DFT results

- La$_{2}$Rh$_{2}$Au (P4/mbm, no. 127), (1 0 0) surface plane, film 3.7 angstroms in thickness: N12 DOS within ~0.2 eV of E$_{F}$ 0.695 states/eV per atom